First-principles data

In4AlAs5 (indium aluminum arsenide) in C2; HSE; V/N 27.2 Å³ per atom
GaPtIr2MgGe in Pnma; r²SCAN; V/N 15.4 Å³ per atom
Tl3VO4 (thallium vanadium oxide) in P6_3; r2SCAN+rVV10; V/N 19.5 Å³ per atom
WPt3 intermetallic in P-3m1; GGA-PBEsol; V/N 15.2 Å³ per atom